Calculated properties

Crystal; Case; Functional; d_min(Cu–Cu) [Å]; Maximum Cu–Cu bond length [Å]; Surface–adsorbate Cu–O bond length [Å]
clean (100) surface of copper; "surface Cu atom (bonded to 8 Cu, and to O of the adsorbate; 0.1 Å above the adsorbate-free surface's top heavy atom) beside intact adsorbed HCOOH, at a coverage of 0.99/nm²"; r²SCAN+rVV10; 2.54; 2.57; 2.08